Calculated properties

## CaH₂O₂, two-dimensional crystal, under an in-plane biaxial strain of +0.75%
MACE-MPA-0 (machine-learned potential) results
strain energy: 0.452 meV/atom
average in-plane stress σ_2D (+ tensile, − compressive): 0.421 N/m

## Ru₂Co₄NiPt (P2/m), biaxial ε_∥ = -3%, (010) plane
MACE-MPA-0 (machine-learned potential) results
strain energy: 31.13 meV/atom
mean in-plane normal stress in the tension-positive convention: -13.80 GPa

## Sr₂NbTiO₆ (P4/mmm), uniaxial [001] strain of +1.6%, laterally clamped
PET-MAD-S 1.6 (machine-learned potential) results
strain energy: 3.074 meV/atom
uniaxial tensile stress (negative in compression): 4.820 GPa

## Sb₂SeTe₂, two-dimensional crystal, under an in-plane biaxial strain of -3%
DFT-LDA results
strain energy: 15.37 meV/atom
average in-plane stress σ_2D (+ tensile, − compressive): -2.907 N/m

## Hg3Bi2S2Cl8 (C2/m), -3% biaxial strain in the (001) plane, other dimensions held
r²SCAN+D3(BJ) results
strain energy: 13.63 meV/atom
mean in-plane normal stress in the tension-positive convention: -2.734 GPa

## ScGaZnO₄ (R3m), -1.5% [112̄0] uniaxial strain
PET-OMat-S (machine-learned potential) results
strain energy: 1.459 meV/atom
uniaxial tensile stress (negative in compression): -2.702 GPa

## calcite-type NaNO₃, uniaxial [112̄0] strain of +1%, laterally clamped
GGA-PBEsol results
strain energy: 0.010 meV/atom
uniaxial tensile stress (negative in compression): 0.612 GPa

## InAl₅N₆ (P3m1), biaxial ε_∥ = -2.4%, (0001) plane
PET-OMAD-S (machine-learned potential) results
strain energy: 16.73 meV/atom
mean in-plane normal stress in the tension-positive convention: -10.21 GPa

## V₅CN₄ (R3̄m), biaxial ε_∥ = -2%, (112̄0) plane
PET-OMAD-S (machine-learned potential) results
strain energy: 11.38 meV/atom
mean in-plane normal stress in the tension-positive convention: -10.78 GPa

## Sr₃Hf₃Al₁₆ (C2/m), -3% equibiaxial strain in (001), other strain components zero
GGA-PBE results
remark: doubtful
strain energy: 24.35 meV/atom

## ZnTe, biaxial ε_∥ = +1.5%, (001) plane
MACE-MPA-0 (machine-learned potential) results
strain energy: 2.237 meV/atom
mean in-plane normal stress in the tension-positive convention: 0.790 GPa

## Ba₂YCu₃O₈ (P4/mmm), -3% equibiaxial strain in (001), other strain components zero
r²SCAN results
strain energy: 30.48 meV/atom
mean in-plane normal stress in the tension-positive convention: -14.29 GPa

## ordered Si₀.₅Ge₀.₃Sn₀.₂ (R3m), biaxial ε_∥ = -1.5%, (0001) plane
PET-OMat-S (machine-learned potential) results
strain energy: 4.637 meV/atom
mean in-plane normal stress in the tension-positive convention: -2.114 GPa

## Zr₂Pd₅Zn₅ (Cm), biaxial ε_∥ = -1.6%, (001) plane
PET-OMat-S (machine-learned potential) results
strain energy: 5.265 meV/atom
mean in-plane normal stress in the tension-positive convention: -3.345 GPa

## Ca₃Ag₃SbPAs (P6̄), biaxial ε_∥ = +1%, (0001) plane
GGA-PBEsol results
strain energy: 1.476 meV/atom
mean in-plane normal stress in the tension-positive convention: 1.143 GPa

## c-BN, uniaxial [111] strain of +3%, laterally clamped
DFT-LDA results
strain energy: 15.52 meV/atom
uniaxial tensile stress (negative in compression): 27.82 GPa

## ordered Hf₀.₅Ti₀.₅O₂ (I4̄m2), biaxial ε_∥ = +1.6%, (001) plane
MACE-MPA-0 (machine-learned potential) results
strain energy: 5.525 meV/atom
mean in-plane normal stress in the tension-positive convention: 4.207 GPa

## WMoS₂Se₂ (P3m1), biaxial ε_∥ = -1.2%, (0001) plane
PBE+D3(BJ) results
strain energy: 4.402 meV/atom
mean in-plane normal stress in the tension-positive convention: -3.234 GPa

## CdZnAl₄O₈ (Cm), +1.12% shear, axes [010] and [100]
GGA-PBEsol results
strain energy: 0.142 meV/atom
shear component of the stress tensor: 0.399 GPa

## Cu₂GaAlO₄ (P3̄m1), +1% [112̄0] uniaxial strain
DFT-LDA results
strain energy: 0.763 meV/atom
uniaxial tensile stress (negative in compression): 2.375 GPa

## In₃Ga₅N₄As₄ (P3m1), -1.5% [11̄00] uniaxial strain
GGA-PBE results
strain energy: 1.200 meV/atom
uniaxial tensile stress (negative in compression): -1.248 GPa

## ordered Ga₀.₅Al₀.₅P (R3m), biaxial ε_∥ = +4.5%, (0001) plane
MACE-MPA-0 (machine-learned potential) results
strain energy: 45.72 meV/atom
mean in-plane normal stress in the tension-positive convention: 7.343 GPa

## anti-Ruddlesden-Popper Sr4Sb2O (I4/mmm), +4.5% shear strain between [100] and [001]
GGA-PBEsol results
strain energy: 4.675 meV/atom
shear component of the stress tensor: 1.111 GPa

## ordered Ge₀.₂₅Si₀.₇₅O₂ (C2), +1.6% equibiaxial strain in (001), other strain components zero
rigid-ion Morse (force field) results
strain energy: 1.052 meV/atom
mean in-plane normal stress in the tension-positive convention: 0.698 GPa